Computed values

formula  case  functional  remark  IR intensity per cell with the field normal to the surface [km/mol]
hydroxylated (101) face of α-cristobalite SiO2 with 4.9 OH nm⁻² present as single silanols  band of the antisymmetric Si-O stretch of O bonded to two Si (one mode per cell) at the reacting site after the step O-H* + SiMe3(OMe) → O-SiMe2(OMe)* + CH4, lateral cell size 1.6 nm²  r2SCAN+rVV10  not checked against measurements; the product may have lower forms  340